Crystal  Space group  System  Method  Electron work function [eV]
ZrMoSi (zirconium molybdenum silicide)  Pnma  (101) surface  DFT-r2SCAN  3.7
MoReB (molybdenum rhenium boride)  Fmmm  (111) surface  DFT-r2SCAN  4.4